Computed values

Crystal; Space group; System; Method; Remark; Result; observed
ordered Sb2Se0.5Te2.5; Cm, monoclinic; point defect S_Te (site 3 of 5), 1 in 15; HSE06+D3(BJ); doubtful: it includes the strain energy of another functional's geometry; energy of substitution -0.21 eV; -
CuTi2O5 (copper titanium oxide); C2/c, monoclinic; neutral point defect Va_O (2-fold site), 32-atom cell, from the pure elements; DFT-r2SCAN; -; E_form 4.29 eV; -
Y2GeCl2; R-3m; sheet, 2 layers; DFT (LDA); -; E_vac − E_CBM 4.52 eV; -
hexagonal BiPO4; P3121, trigonal; point defect Si_P, 1 in 6; DFT-r2SCAN; -; "net μ_spin per cell 1 Bohr magnetons; largest single-site spin moment (m_max) 0.116 Bohr magnetons"; -
ordered CdSe0.75Te0.25; Amm2, orthorhombic; point defect Sb_Te, 1 in 4; DFT-HSE06; -; energy of substitution 2.02 eV; -
GaBP2; P3m1, trigonal; -; DFT-HSE06; -; "lattice parameter along the a axis 3.502 Å; lattice parameter c 11.84 Å; calculated density 3.761 g/cm^3; ⟨dNN⟩ 2.099 Å; shortest interatomic distance 1.974 Å"; -
La-Ir-Cu compound LaIrCu; C2/m, monoclinic; neutral point defect H_i, 36-atom cell, from the pure elements; DFT-HSE06; doubtful: it includes the strain energy of another functional's geometry; E_form 0.08 eV; -
Cs2InBiI6; R-3; (10-10) surface, 5.1 Å film; DFT (LDA); doubtful: it includes the strain energy of another functional's geometry; specific surface energy 0.18 J/m^2; -
Zn2Cd2SSe3; P3m1, trigonal; -; r²SCAN+D3(BJ); -; "calculated maximum bandgap in the neighbourhood of the Fermi energy 1.420 eV; calculated highest occupied to lowest unoccupied eigenvalue gap 1.420 eV"; -
Po6Bi2As4Se3; C2/m; -; r²SCAN+D3(BJ); doubtful: the gap is so narrow that the bands may be inverted; directional harmonic mean hole mass ⟨1/mh*⟩⁻¹ 0.172 m_0; -
Sc-Ag-Zn-Ga compound Sc4AgZnGa2; R-3m, rhombohedral; point defect Ti_Sc (8-fold site), 1 in 16; DFT-r2SCAN; -; "lattice parameter along the a axis 4.739 Å; lattice parameter c 23.17 Å; average distance from the dopant site to its 8 nearest neighbors 2.898 Å; volume change per atom -0.901 %"; -
Pt3Cu4; I4/mmm; (100) surface, 6.8 Å film; BEEF-vdW; -; E_vac − EF 4.95 eV; -
CaPS3; -; 2D form; PBEsol+D3(BJ); -; ionization potential 6.83 eV; -
Rh2O3(II)-type Fe2O3; Pbcn; (100) surface, 3.4 Å film; DFT (LDA); -; E_vac − EF 5.68 eV; Fe2O3 (R-3c): work function = 5.4 eV (average for clean surface)
Zn2RbBO3Cl2; R32, rhombohedral; point defect Ge_B, 1 in 4; TM; -; "net μ_spin per cell 1 Bohr magnetons; largest single-site spin moment (m_max) 0.281 Bohr magnetons"; -
Ca-La-Zn compound Ca2LaZn3; P4/mmm, tetragonal; (101) surface, 10.3 Å film; HSE12s; -; DOS within ~0.2 eV of EF 0.754 states/eV per atom; -
Zr6AlTe2; P31m; P substituting for Te, 1 in 6; MACE-MPA-0 (machine-learned potential); -; energy of substitution -0.77 eV; -
Y-Hf-Ni compound YHf2Ni9; C2/m, monoclinic; neutral point defect Va_Ni (site 2 of 3), 36-atom cell, from the pure elements; DFT-HSE06; doubtful: it includes the strain energy of another functional's geometry; E_form 0.81 eV; -
YLuGe2O7; C2; neutral H interstitial, 33-atom cell, from the pure elements; DFT-PBEsol; -; E_form 1.79 eV; -
YScN2 (yttrium scandium nitride); R-3m, rhombohedral; neutral point defect Va_Y, 28-atom cell, from the pure elements; DFT-r2SCAN; -; E_form 9.02 eV; -
Mg-Ir-Pt-Al compound Mg4IrPtAl2; P-6m2, hexagonal; (11-20) surface, 8.6 Å film; SG4; -; DOS within ~0.2 eV of EF 0.579 states/eV per atom; -
BaI2O6; C2/c, monoclinic; -; DFT-HSE06; -; "lattice parameter along the a axis 12.45 Å; cell length b 8.383 Å; lattice parameter c 8.335 Å; calculated density 4.701 g/cm^3; ⟨dNN⟩ 1.908 Å; interaxial angle β in the conventional cell 127.7 degrees"; density = 5.23 g/cm³ (293 K)
Ca-Pd compound Ca2Pd3; -; thin (110)-oriented layer, about 9 Å thick, with La for the outermost Ca; optPBE-vdW; -; E_vac − EF 3.55 eV; -
Ca2ScBiO6 (calcium scandium bismuth oxide); P21/c, monoclinic; -; DFT-PBEsol; without LO-TO splitting; ω_max(Γ) 662 cm-1; -